Computed values

amorphous InGaZnO4 (cooled at 270 K/ps), O atom (bonded to 3 In and 1 Zn; 3.39 Å from the defect) at an O vacancy (charge 0; the missing O was bonded to 2 In and 1 Ga; nearest metals In at 1.7 Å, In at 1.8 Å, Ga at 2.4 Å, Ga at 3.5 Å and In at 3.7 Å)
functional: HSE06 on r²SCAN geometries
remark: such values missed their lab check; a learned potential made the glass; includes a lasting rearrangement of the glass
quadrupole coupling C_Q of ¹⁷O: 1.39 MHz